Simulation summary

N on O's site in amorphous In2O3, at an O site originally bonded to In at 2.12 Å, In at 2.15 Å, In at 2.17 Å, In at 2.47 Å, Fermi level at the conduction band minimum, against ½N2 and ½O2 | r2SCAN meta-GGA (remark: a learned potential made the glass; not checked against measurements, and a related check on crystals missed; one site in one model) | charged-state formation energy (q = -1) 4.43 eV
amorphous indium gallium zinc oxide with an atomic ratio of In:Ga:Zn = 1:1:4, Zn atom (bonded to 3 O at 1.87 to 2.00 Å), pristine structure from quench run 1 | r2SCAN meta-GGA (remark: such values missed their lab check; a learned potential made the glass) | zinc-67 quadrupolar coupling C_Q 46.8 MHz | electric-field-gradient (EFG) asymmetry η 0.74
reaction cyclo[CH2CH2CH2CHCHCH]* → chd* + H* on Si-terminated Mo5Si3(110), chd: 1,3-cyclohexadiene | harmonic transition-state theory on rev-vdW-DF2 (remark: this method missed its lab check on barriers) | log10 k_fwd (s⁻¹) at 200 °C 7.6 | log10 k_fwd (s⁻¹) at 300 °C 8.6 | log10 k_fwd (s⁻¹) at 400 °C 9.2 | log10(k_rev/s⁻¹) at 300 °C, per site at unit coverages 4.5
3C-SiC (F-43m), P on Si's site next to a vacancy of C, in its lowest form at each charge | DD-r2SCAN (remark: not checked against measurements) | (+1/0) charge transition level above the VBM 2.20 eV | linear pressure coefficient of ε(+1/0) − E_VBM 1 meV/GPa | shift per unit pressure of the (+1/0) trap depth measured from the conduction band edge, EC − ET -3 meV/GPa
β-Si3N4(0001) surface with OH and NH densities of 6.0 and 6.0 nm⁻², respectively, pyridine adsorbed, supercell area of 1.50 nm² | r2SCAN+rVV10 (remark: not checked against measurements; the slab has a lower form) | adsorption energy for molecular (undissociated) adsorption, negative if favorable -0.80 eV
aqueous cleavage of the Si-N bond of SiCl(OH)2-NHSiH3 (a cluster model of nitride with leftover Cl) by HF2⁻, 3 further explicit waters, etchant at 1 mol/L | ωB97M-V/C-PCM//B3LYP-D4 (remark: this method missed its lab check) | G(reactant complex) − G(separated reactants) at 25 °C 3.7 kJ/mol | Gibbs free energy of the product complex relative to the separated reactants at 25 °C -58.7 kJ/mol
gas-phase reaction SeCl(OSiMe3) → SeCl + OSiMe3 | a collision-limit estimate on CCSD(T)//PBE0-D3(BJ) (remark: not checked against measurements) | log10 of the upper-bound first-order rate constant (s⁻¹) in the high-pressure limit at 200 °C -12.7 | log10 of the upper-bound first-order rate constant (s⁻¹) in the high-pressure limit at 300 °C -7.3 | log10 of the upper-bound first-order rate constant (s⁻¹) in the high-pressure limit at 400 °C -3.4
bare tungsten(110), reaction [C4H10O3P]H* + MoCl5 → [C4H10O3P]MoCl4* + HCl at a full inhibitor layer of butylphosphonic acid (bound by BuPO3H2 → PC4H10O3* + ½ H2; 5.4 per nm²), supercell area of 1.48 nm² | rev-vdW-DF2//r2SCAN+rVV10 (remark: not checked against measurements; from a constrained structure, not a true saddle) | ETS relative to the separated reactants 1.09 eV
low-density a-InGaZnO4 model with ρ = 4.75 g·cm⁻³, O atom (bonded to 1 In, 1 Ga and 1 Zn; 2.49 Å from the defect) at interstitial H (charge -1; as H on metal; nearest metals Ga at 1.7 Å, In at 2.0 Å, In at 2.4 Å, In at 3.2 Å and Ga at 3.4 Å) | r2SCAN meta-GGA (remark: not checked against measurements; a learned potential made the glass; usually not the lowest form at this charge; without the cell's charged background, about 0.2 eV higher per unit of positive charge; with the core hole its sign may differ) | O 1s binding energy shift without final-state effects, relative to the O average in the defect-free film -0.35 eV | initial-state ΔBE(O 1s) vs. the same atom without the defect -0.56 eV
PH3 adsorbed on a free monolayer of MoS2, coverage 0.72 per nm², intact | r2SCAN+rVV10 | closest nonbonded contact between adsorbate P and surface S 3.47 Å | maximum change in P–H bond length upon adsorption 0.002 Å
gas-phase reaction [Ga(OMe)3]2 → 2 Ga(OMe)3 | a collision-limit estimate on PBE0-D3(BJ) (remark: not checked against measurements) | log10 of the upper-bound first-order rate constant (s⁻¹) in the high-pressure limit at 200 °C -1.9 | log10 of the upper-bound first-order rate constant (s⁻¹) in the high-pressure limit at 300 °C 1.8 | log10 of the upper-bound first-order rate constant (s⁻¹) in the high-pressure limit at 400 °C 4.4
rutile TiO2 with 2 Al_Ti and 1 V_O per 16-f.u. cell, fully strained single-domain (101) epilayer on MoO2, lowest-energy configuration sampled, SG P1, axes as in ideal rutile, at 0 K and constant strain | DFT-LDA (remark: the same calculation in r2SCAN+rVV10 missed its lab check; the rutile cell can't hold a distortion that may lower it; for one orientation of the dopants; the cell is polar, so this may be a frozen ferroelectric's response; undoped rutile TiO2 comes out much too soft) | avg. static dielectric constant κ 114 | out-of-plane ε(0) 110 | static dielectric constant along a 95.8 | static dielectric tensor component εbb 118 | static dielectric constant along c 130
amorphous Ga2O3, O atom (of a hydroxyl; neighbours Ga at 1.92 Å (which has 4 O), Ga at 1.93 Å (5 O); H at 0.968 Å; 0.97 Å from the defect) at interstitial H (charge +1; as a hydroxyl; nearest metals Ga at 2.5 Å, Ga at 2.6 Å, Ga at 2.9 Å, Ga at 3.0 Å and Ga at 3.3 Å), 1 eV broadening, energy scale calibrated to ZnO's measured peak | r2SCAN with a full core hole (remark: not checked against measurements; a learned potential made the glass) | O K-edge absorption cross section at the 1st of 2 peaks 1.98 Mb | O K-edge absorption cross section at the 2nd of 2 peaks 0.65 Mb
SiO2 on Si(110), Si atom (bonded to 4 O at 1.57 to 1.81 Å; 0.0 Å from the defect's centre; 4.0 Å into the amorphous SiO2 from the interface) at a Si dangling bond (backed by three O) (charge +1; 4.0 Å into the amorphous SiO2 from the interface) in a stack | r2SCAN ΔSCF on HSE06 geometries (remark: atoms' shifts narrowly missed their lab check; one small model of the interface; atoms move off their sites; a final state kept from drawing electrons into an empty level; the frozen core made Si's shifts 12% too large in test molecules) | EB(Si 2p, with defect) − EB(Si 2p, same atom without defect) 2.09 eV
clean GaN(11-20), reaction AlCl3(g) → AlCl2* + Cl* (dissociative adsorption; AlCl2 goes to the N atom and Cl to the Ga atom) at two bonded surface atoms (bare Ga and bare N), 1.14 nm² cell | r2SCAN+rVV10 (remark: not checked against measurements) | reactant adsorption energy (negative if bound) -3.52 eV | product energy relative to the isolated reactants -2.05 eV
initially bare Si(100), with buckled dimers (p(2×2)), after adsorbing 6.8 HBr per nm², 1.18 nm² cell | rev-vdW-DF2//r2SCAN+rVV10 (remark: a rebuilt layer, which a real surface needn't reach; r2SCAN+rVV10 missed its lab check on level shifts) | vacuum-level shift ΔE_vac from the unmodified surface, with the slab-interior potential as reference 0.40 eV
amorphous SiO2 surface with an OH density of 4.1 nm⁻², reaction OH* + PhSH → SPh* + H2O (PhSH = benzenethiol), supercell area of 1.45 nm² | r2SCAN+rVV10 (remark: one patch of a glass that a learned potential made; the slab has a lower form) | Bader net atomic charge of the reacting Si at the saddle point 3.25 e | Bader net atomic charge of the reacting O at the saddle point -1.39 e | Bader net atomic charge of the reacting S at the saddle point -0.49 e | Bader net atomic charge of the reacting H at the saddle point 0.60 e
bare TiN(100) slab, recoil ejection of N from the surface, kick 25° from the outward normal at a random open azimuth to the N atom, which has 5 N-Ti bonds to the surface and is outermost, 0.71 nm² cell at 0 K, one trajectory after a recoil of 11.89 eV | r2SCAN molecular dynamics | perpendicular kinetic energy E⊥ of N at 5.01 fs 8.78 eV | perpendicular kinetic energy E⊥ of N at 9.64 fs 7.22 eV | perpendicular kinetic energy E⊥ of N at 14.8 fs 5.24 eV | perpendicular kinetic energy E⊥ of N at 21.84 fs 3.23 eV | perpendicular kinetic energy E⊥ of N at 30.16 fs 1.95 eV | perpendicular kinetic energy E⊥ of N at 41.08 fs 1.25 eV
Cu2O(100) with a bridging OH density of 5.6 nm⁻², as a model of the native oxide on Cu, reaction Hf(NMe2)4 → Hf(NMe2)3* + NMe2* (Hf(NMe2)4 = tetrakis(dimethylamido)hafnium) at a full inhibitor layer of acetylacetone (enol) (bound by Hacac + OH* → C5H7O2* + H2O; 2.8 per nm²), supercell area of 1.43 nm² | r2SCAN+rVV10 (remark: an unconfirmed saddle) | Bader net atomic charge of the reacting Cu at the saddle point 0.66 e | Bader net atomic charge of the reacting O at the saddle point -1.22 e | Bader net atomic charge of the reacting Hf at the saddle point 2.56 e | Bader net atomic charge of the reacting N at the saddle point -1.17 e
Mo (Im-3m), F migration by the interstitial mechanism | PBEsol + harmonic transition-state theory on rescaled r2SCAN geometries and vibrations (remark: not checked against measurements; most of the impurity would be trapped at vacancies, so a measured diffusivity would be lower) | base-10 logarithm of the diffusivity D (m²/s) at 100 °C -9.9 | base-10 logarithm of the diffusivity D (m²/s) at 400 °C -8.6 | base-10 logarithm of the diffusivity D (m²/s) at 800 °C -8.0 | diffusion Ea (local Arrhenius slope, 400 °C) 0.21 eV | base-10 logarithm of the Arrhenius prefactor for diffusion in m²/s at 400 °C -7.0
solid-phase Mg(C5H5)2, molecular solid, space group: P21/c, formula units per primitive cell: 2, packing: hypothetical, from the Fe analog | PBE0-D4//rev-vdW-DF2 (remark: the same calculation in rev-vdW-DF2 missed its lab check on differences between like compounds; melting and decomposition are ignored; this method overstates metal-organics' vapor pressures, on average over tenfold; a very soft mode may overstate the entropy and pressure) | common logarithm of the equilibrium vapor pressure in Pa at 0 °C 1.6 | common logarithm of the equilibrium vapor pressure in Pa at 25 °C 2.7 | common logarithm of the equilibrium vapor pressure in Pa at 50 °C 3.6 | common logarithm of the equilibrium vapor pressure in Pa at 100 °C 5.0 | sublimation temperature at 1 Torr vapor pressure 284 K
amorphous Ga-Zn-O with Ga:Zn = 5:1, O atom (bonded to 2 Ga and 1 Zn; 3.89 Å from the defect) at interstitial H (charge -1; as a hydroxyl; nearest metals Ga at 2.4 Å, Ga at 2.6 Å, Ga at 2.6 Å, Ga at 2.8 Å and Zn at 2.8 Å) | HSE06 on r2SCAN geometries (remark: such values missed their lab check; a learned potential made the glass; it may ionize in a larger cell; metals trap two of the electrons, and in HSE06 such forms are almost never as stable as charge +1; includes a lasting rearrangement of the glass) | NQCC C_Q for ¹⁷O 5.66 MHz
isolated Y⁰–In⁰ atom pair, lowest electronic state found, relative to the separated-atom limit | scalar-relativistic ωB97M-V (remark: not checked against measurements) | interatomic potential at 1.3 Å 68.63 eV | interatomic potential at 1.4 Å 47.29 eV | interatomic potential at 1.5 Å 32.65 eV | interatomic potential at 1.6 Å 22.59 eV | interatomic potential at 1.8 Å 10.85 eV | interatomic potential at 2 Å 5.031 eV
Si–O bond cleavage in Si(OH)2F-OSiH3 (SiO2 cluster model) by HF with acetic acid in aqueous solution, 3 additional explicit water molecules, 1 M preassociated etchant, associative pathway | ωB97M-V/SMD//B3LYP-D4 (remark: this method missed its lab check) | ΔG‡ at 25 °C (maximum rise in G from the reactants or any prior minimum) 42.2 kJ/mol | log10 of the pseudo-first-order Eyring rate constant per bond in s⁻¹ at 25 °C and 1 mol/L preassociated etchant 5.4
amorphous In-Zn-O with In:Zn = 1:1, Zn atom (bonded to 4 O at 1.94 to 2.09 Å) (the lower in coupling of 2 such), pristine structure from quench run 1 | r2SCAN meta-GGA (remark: such values missed their lab check; a learned potential made the glass) | zinc-67 quadrupolar coupling C_Q 16.0 MHz | electric-field-gradient (EFG) asymmetry η 0.65
reaction Al(N(CH3)3)* → Al* + N(CH3)3* on Rh(111) precovered with 11.9 AlF per nm², A = 1.01 nm² | rev-vdW-DF2 (remark: this method missed its lab check on clean surfaces' barriers; the layer rearranges into a higher form than its reference, and a lower one may exist; the search may have missed a lower arrangement of the layer; only an estimate, as no saddle converged) | ETS − EIS, with the adsorbed reactant as initial state 0.35 eV | reverse activation barrier from the separately adsorbed products 0.23 eV
the gas-phase dissociation SiMe3(O2CH)⁺ → SiMe3 + O2CH⁺ (rearranged) | ωB97M-V//ωB97X-D3(BJ) (remark: not checked against measurements) | energy change on dissociation at 0 K 3.62 eV
amorphous indium gallium zinc oxide with an atomic ratio of In:Ga:Zn = 1:3:6, In atom (neighbours O at 2.06, 2.12, 2.14, 2.14 and 2.19 Å; nearest metal Zn at 3.13 Å; 2.67 Å from the defect) at an O vacancy (charge +2; the missing O was bonded to 2 In, 1 Ga and 1 Zn; nearest metals In at 2.0 Å, Zn at 2.2 Å, Ga at 2.3 Å, In at 2.7 Å and Zn at 3.3 Å) | HSE06 on r2SCAN geometries (remark: such values missed their lab check, which had only other elements; a learned potential made the glass; includes a lasting rearrangement of the glass; the sign means little, as η is near 1) | ¹¹⁵In quadrupolar coupling constant C_Q -260 MHz | electric-field-gradient (EFG) asymmetry η 0.93
bare Ir(111), Cl atom (in Cl2Si; bonded to Si, and to Ir of the surface) of reacted SiHCl3 (split into Cl2Si (on Ir), H (on Ir) and Cl (on Ir)), coverage 0.98 per nm² | PBEsol ΔSCF on r2SCAN+rVV10 geometries (remark: not checked against measurements; other products may be lower) | ΔBE(Cl 2p3/2) vs. Cl bonded to Si in SiHCl3(g) (adsorbate-free surface work function Φ added) -2.06 eV
gaseous SiBr(NMe2)3 | PBE0-D3(BJ) | distance from the central Si to the ligand Br atom 2.273 Å | distance from the central Si to the ligand N atom 1.701 Å | IAO partial charge of the central Si atom 1.36 e | net Bader charge on the Si center 3.06 e
reaction Co(CH2CHCH2)* → Co* + CH2CHCH2* on Si-terminated CoSi2(111) precovered with 16.1 Si per nm², A = 1.12 nm² | optB88-vdW//rev-vdW-DF2 (remark: the same calculation in rev-vdW-DF2 missed its lab check on clean surfaces' barriers) | ETS − EIS, with the adsorbed reactant as initial state 0.89 eV | reverse activation barrier from the separately adsorbed products 0.55 eV | ΔEa,app (covered − clean), with gas-phase reference states 0.49 eV
Se on Mo's site in free-standing monolayer MoSSe (Janus 2H) | HSE06 hybrid DFT (remark: may be a broken-symmetry spin state; such sites, shapes and spins missed their lab check) | total spin magnetisation (q = 0) 0.0 μ_B